glassy SiO2, reaction Si-O + H2S → Si-SH + H-O of one molecule with one Si-O bond, for one 1.64 Å Si–O bond chosen for its low-energy transition state, attacked Si coordinated by 4 O, leaving O by 2 Si, Si–O–Si angle 128°
functional: transition-state theory on r2SCAN+rVV10
remark: not checked against measurements; a learned potential made the glass; no tunnelling or back reaction
log10(A/s⁻¹) at 900 °C (ZPE term included in A): 12.7